{"compound": "omega-phase Ti", "system": "+2.4% strain along the [1-100] axis, no transverse cell relaxation", "method": "spline MEAM (force field)", "lowest zone-center optical phonon frequency (negative if imaginary) [cm⁻¹]": 120.7}